bare Mo(110) slab, reaction [C4H9S]* + Mo(MeCp)(CO)2(NO) → [C4H9S]Mo(MeCp)(CO)(NO)* + CO (Mo(MeCp)(CO)2(NO) = dicarbonyl(methylcyclopentadienyl)(nitrosyl)molybdenum) at a full inhibitor layer of butanethiol (bound by BuSH → C4H9S* + ½ H2; 5.9 per nm²), 1.54 nm² cell, gas at 10 Pa
functional: transition-state theory on rev-vdW-DF2//r²SCAN+rVV10
remark: not checked against measurements; from a constrained structure, not a true saddle; with estimated vibrations
common logarithm of the forward reaction rate coefficient (per second, from the adsorbed state) at 250 °C: -43.1

amorphous WO3 slab with a surface OH density of 4.1 per nm², modeling the native oxide on tungsten, reaction HfI4 → HfI3* + I*, 1.46 nm² cell, gas at 10 Pa
functional: transition-state theory on HSE06-D3(BJ)//r²SCAN+rVV10
remark: r2SCAN+rVV10 missed its lab check on sticking probabilities; from a constrained structure, not a true saddle; one patch of a glass that a learned potential made; with estimated vibrations
common logarithm of the forward reaction rate coefficient (per second, from the adsorbed state) at 250 °C: 9.8

amorphous TiO2 with 4.1 OH per nm², reaction [C2H3O2]* + HfCl4 → Cl* + [C2H3O2]HfCl3* at a full inhibitor layer of acetic acid (bound by AcOH + OH* → C2H3O2* + H2O; 4.1 per nm²), less one molecule per cell,, 1.46 nm² cell, gas at 10 Pa
functional: transition-state theory on optB88-vdW//r²SCAN+rVV10
remark: not checked against measurements; one patch of a glass that a learned potential made; with estimated vibrations
common logarithm of the forward reaction rate coefficient (per second, from the adsorbed state) at 250 °C: 4.7

bare Ru(0001) slab, reaction Ru(tmm)(CO)3 → Ru(tmm)(CO)2* + CO* (Ru(tmm)(CO)3 = tricarbonyl(trimethylenemethane)ruthenium) at a full inhibitor layer of methanesulfonic acid (bound by MeSO3H → CH3SO3* + ½ H2; 5.7 per nm²), 1.57 nm² cell, gas at 10 Pa
functional: transition-state theory on rev-vdW-DF2//r²SCAN+rVV10
remark: not checked against measurements; a structure isn't fully relaxed; an inhibitor lifts off the surface, over an unknown barrier; from a constrained structure, not a true saddle; includes a rearrangement of the surface; the inhibitors move aside, over an unknown barrier; with estimated vibrations
common logarithm of the forward reaction rate coefficient (per second, from the adsorbed state) at 250 °C: -32.4

amorphous Si3N4 with surface densities of 4.3 NH2 and 4.3 NH per nm², reaction Ru(tmm)(CO)3 → Ru(tmm)(CO)2* + CO (Ru(tmm)(CO)3 = tricarbonyl(trimethylenemethane)ruthenium) at a full inhibitor layer of 1,2,4-triazole (bound by triazole + NH2* → C2H2N3* + NH3; 3.4 per nm²), less one molecule per cell,, 1.16 nm² cell, gas at 10 Pa
functional: transition-state theory on ωB97M-V//r²SCAN+rVV10
remark: not checked against measurements; its edge-sharing tetrahedra may be unusually reactive; one patch of a glass that a learned potential made; the slab has a lower form; with estimated vibrations
common logarithm of the forward reaction rate coefficient (per second, from the adsorbed state) at 250 °C: -3.4

amorphous InGaZnO4 with 6.9 OH per nm², reaction O-H* + HfCl4 → O-HfCl3* + HCl at a full inhibitor layer of aniline (bound by aniline + OH* → C6H6N* + H2O; 4.3 per nm²), 1.16 nm² cell, gas at 10 Pa
functional: transition-state theory on rev-vdW-DF2//r²SCAN+rVV10
remark: not checked against measurements; from a constrained structure, not a true saddle; one patch of a glass that a learned potential made; the slab has a lower form; the top may be a constrained point on the way into the layer; with estimated vibrations
common logarithm of the forward reaction rate coefficient (per second, from the adsorbed state) at 250 °C: -3.6

clean TiN(100), reaction [C2H6N]* + Ru(PhEt)(Et-chd) → [C2H6N]Ru(PhEt)* + Et-chd (Ru(PhEt)(Et-chd) = (1-ethyl-1,4-cyclohexadiene)(ethylbenzene)ruthenium) at a full inhibitor layer of bis(dimethylamino)dimethylsilane (bound by SiMe2(NMe2)2 → SiC4H12N* + C2H6N*; 1.1 per nm²), 1.78 nm² cell, gas at 10 Pa
functional: transition-state theory on rev-vdW-DF2//r²SCAN+rVV10
remark: not checked against measurements; from a constrained structure, not a true saddle; its electronic state is in doubt; with estimated vibrations
common logarithm of the forward reaction rate coefficient (per second, from the adsorbed state) at 250 °C: -16.0

amorphous Ta2O5 with 4.7 OH per 100 Å² of surface, reaction O-H* + MoO2Cl2 → O-MoOCl2(OH)* at a full inhibitor layer of butylphosphonic acid (bound by BuPO3H2 + OH* → PC4H10O3* + H2O; 4.7 per nm²), less one molecule per cell,, 1.27 nm² cell, gas at 10 Pa
functional: transition-state theory on HSE06-D3(BJ)//r²SCAN+rVV10
remark: not checked against measurements; a surface atom is drawn up, over an unknown barrier; an unconfirmed saddle; one patch of a glass that a learned potential made; the reference layer relaxed to a lower form; the slab has a lower form; with estimated vibrations
common logarithm of the forward reaction rate coefficient (per second, from the adsorbed state) at 400 °C: -4.3

bare Pt(111) slab, reaction Hf(NMe2)4 → C8H23HfN4* + H* (by C-H scission; Hf(NMe2)4 = tetrakis(dimethylamido)hafnium) at a full inhibitor layer of aniline (bound by aniline → aniline*; 1.8 per nm²), 1.67 nm² cell, gas at 10 Pa
functional: transition-state theory on rev-vdW-DF2//r²SCAN+rVV10
remark: not checked against measurements; with estimated vibrations
common logarithm of the forward reaction rate coefficient (per second, from the adsorbed state) at 250 °C: 3.7

bare Cu(111) slab, reaction [C6H4N3]* + Hf(NMe2)4 → NMe2* + [C6H4N3]Hf(NMe2)3* (Hf(NMe2)4 = tetrakis(dimethylamido)hafnium) at a full inhibitor layer of benzotriazole (bound by benzotriazole → C6H4N3* + ½ H2; 4.7 per nm²), less one molecule per cell,, 1.48 nm² cell, gas at 10 Pa
functional: transition-state theory on rev-vdW-DF2//r²SCAN+rVV10
remark: not checked against measurements; an unconfirmed saddle; with estimated vibrations
common logarithm of the forward reaction rate coefficient (per second, from the adsorbed state) at 250 °C: -12.9

amorphous SiO2 with 4.1 OH per 100 Å² of surface, reaction O-H* + Ta(NMe2)5 → O-Ta(NMe2)4* + HNMe2 (Ta(NMe2)5 = pentakis(dimethylamido)tantalum), 1.45 nm² cell, gas at 10 Pa
functional: transition-state theory on optB88-vdW//r²SCAN+rVV10
remark: r2SCAN+rVV10 missed its lab check on sticking probabilities; a lower path may exist; one patch of a glass that a learned potential made; the slab has a lower form
common logarithm of the forward reaction rate coefficient (per second, from the adsorbed state) at 250 °C: 12.9
log10 of the back-reaction rate constant in s⁻¹ at 250 °C: 10.0
log10 of the reactive sticking probability at 250 °C: 0.0

bare Co(0001) slab, reaction Hf(NMe2)4 → Hf(NMe2)3* + NMe2* (Hf(NMe2)4 = tetrakis(dimethylamido)hafnium) at a full inhibitor layer of ethanol (bound by EtOH → C2H5O* + ½ H2; 5.4 per nm²), less one molecule per cell,, 1.47 nm² cell, gas at 10 Pa
functional: transition-state theory on optB88-vdW//r²SCAN+rVV10
remark: not checked against measurements; an unconfirmed saddle; the reference layer relaxed to a lower form; with estimated vibrations
common logarithm of the forward reaction rate coefficient (per second, from the adsorbed state) at 250 °C: -12.3

amorphous Al2O3 with 7.2 OH per nm², reaction O-[C3H7Cl2Si]* + MoO2Cl2 → O-MoOCl2(O[C3H7Cl2Si])* at a full inhibitor layer of trichloro(propyl)silane (bound by Si(nPr)Cl3 + H* → SiC3H7Cl2* + HCl; 2.7 per nm²), 1.11 nm² cell, gas at 10 Pa
functional: transition-state theory on HSE06-D3(BJ)//r²SCAN+rVV10
remark: not checked against measurements; an unconfirmed saddle; one patch of a glass that a learned potential made; the slab has a lower form; with estimated vibrations
common logarithm of the forward reaction rate coefficient (per second, from the adsorbed state) at 400 °C: 3.1

amorphous HfO2 with 6.7 OH per 100 Å² of surface, reaction [C5H13O2Si]* + Ru(EtCp)2 → EtCp* + [C5H13O2Si]Ru(EtCp)* (Ru(EtCp)2 = bis(ethylcyclopentadienyl)ruthenium) at a full inhibitor layer of trimethoxy(propyl)silane (bound by Si(nPr)(OMe)3 + H* → SiC5H13O2* + CH4O; 2.5 per nm²), 1.19 nm² cell, gas at 10 Pa
functional: transition-state theory on rev-vdW-DF2//r²SCAN+rVV10
remark: not checked against measurements; from a constrained structure, not a true saddle; one patch of a glass that a learned potential made; with estimated vibrations
common logarithm of the forward reaction rate coefficient (per second, from the adsorbed state) at 250 °C: -36.6

bare W(110) slab, reaction AlCl3 → AlCl2* + Cl* at a full inhibitor layer of aniline (bound by aniline → C6H6N* + ½ H2; 2.0 per nm²), less one molecule per cell,, 1.48 nm² cell, gas at 10 Pa
functional: transition-state theory on rev-vdW-DF2//r²SCAN+rVV10
remark: not checked against measurements; with estimated vibrations
common logarithm of the forward reaction rate coefficient (per second, from the adsorbed state) at 250 °C: 12.6

amorphous MoO3 with 4.1 OH per nm² (a model of molybdenum's native oxide), reaction O-H* + Hf(MeCp)2Me(OMe) → O-Hf(MeCp)2(OMe)* + CH4 (Hf(MeCp)2Me(OMe) = methoxo(methyl)bis(methylcyclopentadienyl)hafnium), 1.46 nm² cell, gas at 10 Pa
functional: transition-state theory on HSE06-D3(BJ)//r²SCAN+rVV10
remark: r2SCAN+rVV10 missed its lab check on sticking probabilities; a lower, reacted state exists; an electron probably moves on adsorption; an upper limit; from a constrained structure, not a true saddle; one patch of a glass that a learned potential made; with estimated vibrations
common logarithm of the forward reaction rate coefficient (per second, from the adsorbed state) at 250 °C: 1.7

silicon (100) surface, 2×1 dimer reconstruction, with one hydrogen atom on each dimer atom, reaction Si2H6 → SiH2(SiH3)* + H* (opening one of the surface's Si-Si bonds), 1.18 nm² cell, gas at 10 Pa
functional: transition-state theory on optB88-vdW//r²SCAN+rVV10
remark: r2SCAN+rVV10 missed its lab check on sticking probabilities; with estimated vibrations
common logarithm of the forward reaction rate coefficient (per second, from the adsorbed state) at 250 °C: -7.9

AlN(0001) with 0.75 ML NH2 + 0.25 ML NH3 on the surface Al atoms, reaction N-H* + MoO2Br2 → N-MoOBr2(OH)*, 1.00 nm² cell, gas at 10 Pa
functional: transition-state theory on optB88-vdW//r²SCAN+rVV10
remark: r2SCAN+rVV10 missed its lab check on sticking probabilities; a lower path may exist; a proton moves first, over the path's highest saddle; includes a surface proton's move; other bonds change too; the polar slab has an unscreened field; with estimated vibrations
common logarithm of the forward reaction rate coefficient (per second, from the adsorbed state) at 250 °C: 13.0

monoclinic ZrO2(-111), hydroxylated (4.5 bridging OH per nm²), reaction O-H* + Ru(tmm)(CO)3 → O-Ru(CO)3(tmm·H)* (Ru(tmm)(CO)3 = tricarbonyl(trimethylenemethane)ruthenium) at a full inhibitor layer of butylphosphonic acid (bound by BuPO3H2 + OH* → PC4H10O3* + H2O; 4.5 per nm²), less one molecule per cell,, 1.33 nm² cell, gas at 10 Pa
functional: transition-state theory on HSE06-D3(BJ)//r²SCAN+rVV10
remark: not checked against measurements; a higher saddle may lie on the way; from a constrained structure, not a true saddle; the reference layer relaxed to a lower form; the true top may be higher; with estimated vibrations
common logarithm of the forward reaction rate coefficient (per second, from the adsorbed state) at 250 °C: -18.7

disordered RuO2 layer on Ru(0001), with 3.8 OH per nm² (a model of ruthenium's native oxide), reaction Hf(NMe2)4 → C8H23HfN4* + H* (by C-H scission; Hf(NMe2)4 = tetrakis(dimethylamido)hafnium) at a full inhibitor layer of acetic acid (bound by AcOH + OH* → C2H3O2* + H2O; 3.8 per nm²), 1.57 nm² cell, gas at 10 Pa
functional: transition-state theory on rev-vdW-DF2//r²SCAN+rVV10
remark: not checked against measurements; its electronic state is in doubt; one patch of a glass that a learned potential made; with estimated vibrations
common logarithm of the forward reaction rate coefficient (per second, from the adsorbed state) at 250 °C: 1.0